DFT results

the gas-phase protolysis RuO(OH)F3 + H2O → RuO(OH)2F2 + HF by ωB97X-D3(BJ) => d(Ru-F) for the reacting bond of reactant 1 1.86 Å, MBO(Ru–F) for the reacting bond in the first reactant 0.79, Ru partial charge in the first reactant (Hirshfeld scheme) 0.97 e, length of the hydrogen–oxygen bond that reacts in the second reactant 0.96 Å, H–O Mayer bond order in the second reactant (reacting bond) 1.00
gas-phase proton-transfer ligand exchange between RuOF4 and CH3CH(CH3)OH forming RuO(CH3CH(CH3)O)F3 + HF by ωB97X-D3(BJ) => d(Ru-F) for the reacting bond of reactant 1 1.83 Å, MBO(Ru–F) for the reacting bond in the first reactant 0.83, Ru partial charge in the first reactant (Hirshfeld scheme) 1.00 e, length of the hydrogen–oxygen bond that reacts in the second reactant 0.96 Å, H–O Mayer bond order in the second reactant (reacting bond) 0.98